## orthorhombic perovskite KNbO3
r2SCAN, static, by perturbation theory results
static powder d_eff: 14.68 pm/V
maximum co-polarised NLO coefficient d in the static limit: 20.21 pm/V

## Bi4Ti3O12 (R3, no. 146)
r2SCAN, static, by perturbation theory results
static powder d_eff: 7.50 pm/V
maximum co-polarised NLO coefficient d in the static limit: 11.54 pm/V